Simulation summary

formula & symmetry & system & functional & remark & m$_e$* [m_0] & experiment \\
\hline
AlNbO$_4$ (aluminum niobium oxide) & P-4m2, No. 115 & - & DFT-r2SCAN & doubtful & 0.75 & - \\
Y$_5$Al$_2$N$_7$ (yttrium aluminum nitride) & R-3m, No. 166 & - & DFT-PBE & doubtful: the gap is so narrow that the bands may be inverted & 0.24 & - \\
CdZnCl4 & - & sheet & DFT-PBEsol & - & 0.45 & - \\
Ag$_4$OS & P-43m, No. 215 & - & rSCAN & - & 0.40 & - \\
zinc-blende InP & F-43m & +2.4% biaxial strain in the (001) plane, other dimensions held & DFT-PBE & - & 0.03 & unstrained InP (F-43m): electron mass 0.08 m_e (300 K) \\
Bi$_2$Te$_2$S & - & sheet, strained +2% along both in-plane axes & DFT-PBE & - & 0.09 & - \\
Al4P3As & Amm2 & - & PBE+D3(BJ) & - & 0.31 & - \\
ordered Mg$_{0.5}$Cd$_{0.5}$SnO$_3$ & R3, No. 146 & +1% isotropic strain within the (0001) plane & DFT-PBEsol & - & 0.22 & - \\
ordered Si$_{0.25}$Ge$_{0.75}$O$_2$ & Immm, No. 71 & -3% isotropic strain within the (001) plane & DFT (LDA) & - & 0.35 & - \\
SnGe3SSe3 & Pm & +3% uniaxial strain along [001], other dimensions held & DFT (LDA) & - & 0.26 & - \\
ordered Na$_{1.5}$Li$_{0.5}$ZnS$_2$ & Imm2, No. 44 & pressure: 20 GPa & DFT (LDA) & - & 0.30 & - \\
YB$_3$O$_6$ & Ibam, No. 72 & +1.2% isotropic strain within the (100) plane & DFT-r2SCAN & - & 1.03 & - \\